DFT results

r2SCAN shifted to the HSE06 gap predicts that the lithium scandium neptunium selenide Li2ScNpSe4 (P2/m) has a calculated energy difference ΔE (absorption onset minus band gap) of 0.14 eV, a lowest photon energy with direct absorption coefficient α_dir ≥ 10 μm⁻¹ of 1.94 eV, a 589 nm absorption coefficient due to k-conserving transitions of 21 per μm and an ideal solar conversion efficiency of a 0.5 micron thick PV cell without phonon-assisted absorption of 26.1 %.